Computed values

crystal	symmetry	method	calculated min. direct gap [eV]
PI3Cl2	Pmmn	HSE06 hybrid DFT	2.55
TiCsBr4	Cmcm	r2SCAN+rVV10	0.79